DFT results

DFT (PBEsol) gives VW3N4 (Imm2) a density of states N(E) averaged over approximately E_F ± 0.2 eV of 0.490 states/eV per atom, a shear modulus (VRH average) of 217.4 GPa, an aggregate Young's modulus Y (VRH) of 550.6 GPa, a ν_H of 0.266, a speed of sound (longitudinal, polycrystalline) of 6.945 km/s and a transverse acoustic velocity v_T in polycrystalline form of 3.921 km/s. DFT-LDA predicts that Hf2NiAg3 (No. 99) has a density of states N(E) averaged over approximately E_F ± 0.2 eV of 0.483 states/eV per atom and a largest single-site spin moment (m_max) of 0.000 Bohr magnetons.